Task: estimate the OFR2 result for orthorhombic Ge3Sn2Pb3 (Fmm2) (remark: doubtful: it includes the strain energy of another functional's geometry).
Answer: Ge3Sn5–Ge3Pb5 mixing energy (Fmm2 endmembers as reference) 17.14 meV atom⁻¹